compound & system & functional & remark & electric quadrupole interaction constant C_Q(⁶⁷Zn) [MHz] & electric field gradient asymmetry parameter \\
\hline
low-density a-InGaZnO$_4$ (ρ = 4.75 g/cm³) & Zn atom (bonded to 4 O; 2.68 Å from the defect) at an O vacancy holding two H (charge +2; as one H on metal and a hydroxyl; the missing O was bonded to 2 In and 1 Zn; nearest metals In at 2.0 Å, Zn at 2.5 Å, Zn at 2.8 Å, Zn at 3.7 Å and Ga at 4.0 Å) & DFT-r2SCAN & such values missed their lab check; a learned potential made the glass; includes a lasting rearrangement of the glass & 27.7 & 0.13 \\